DFT results

r2SCAN+rVV10 predicts that P42/mnm MoO2(101) on P-3m1 CaI2(0001) (remark: this method failed a lab check: work of separation) has a separation work of 0.312 J/m^2.
r2SCAN with HSE06 band edges predicts that WSi$_{2}$ in contact with Si(001) has a Φ$_{Bn}$ of 0.612 eV and a Φ$_{Bp}$ of 0.507 eV. As measured, WSi2 on Si has a Schottky barrier for electrons of 0.65 eV (n-type, approximate) and a Schottky barrier for holes of 0.43 eV (p-type Si).